When a Ga atom (bonded to 5 O; to 4 O without the defect; 2.63 Å from the defect) at interstitial H (charge -1; as a hydroxyl; nearest metals Ga at 2.6 Å, Ga at 2.6 Å, Zn at 3.1 Å, Zn at 3.1 Å and Zn at 3.2 Å) in a-InGaZnO4 obtained at a quenching rate of 3 K ps⁻¹ is calculated with DFT-r2SCAN (remark: not checked against measurements; a learned potential made the glass; metals trap two of the electrons, and in HSE06 such forms are almost never as stable as charge +1; includes a lasting rearrangement of the glass; without the cell's charged background, about 0.2 eV higher per unit of positive charge; with the core hole its sign may differ), the initial-state Ga 1s binding-energy shift (relative to its element's mean in the defect-free film) is -0.12 eV and the initial-state Ga 1s binding-energy shift (relative to the same atom without the defect) is 0.03 eV.